First-principles data

InP, Re substitutional on In (Re_In), neutral by DFT (r2SCAN) → off-center displacement of Re 0.00 angstrom